Simulation summary

Formula & System & Functional & Remark & Result \\
\hline
freestanding (-111)-oriented monoclinic HfO$_2$ (P21/c) thin film with a thickness of 6 cation layers & bare, doped with 2 Gd for Hf and 1 O vacancy per 44 Å² cell, dopants in the middle layers & r²SCAN+rVV10 & not checked against measurements & energy to dissolve cubic bixbyite Gd$_2$O$_3$ in the host and precipitate monoclinic HfO$_2$ 0.816 eV per Gd; magnitude of the dopant-induced change in the vacuum potential step across the slab 0.57 eV \\
freestanding Hf$_{0.5}$Zr$_{0.5}$O$_2$ membrane with (101) faces and 6 cation layers, derived from the tetragonal P42/nmc polymorph & indexed on a 3.6 × 3.6 × 5.2 Å cell, Hf and Zr in alternate planes, bare, doped with 2 Gd for Hf and 1 O vacancy per 45 Å² cell, dopants in the second cation layer & r²SCAN+rVV10 & not checked against measurements & energy to dissolve cubic bixbyite Gd$_2$O$_3$ in the host and precipitate monoclinic HfO$_2$ -0.741 eV per Gd; Δ(E$_{vac}$,near − E$_{vac}$,far) on doping (faces near to and far from the dopants) -1.16 eV \\